| compound | space group | method | remark | energy relative to the composition-weighted average of CuCNS and CuCNSe in their R3m forms [meV atom⁻¹] |
|---|---|---|---|---|
| Cu4C4N4SeS3 | R3m | TPSS | doubtful: it includes the strain energy of another functional's geometry | 1.457 |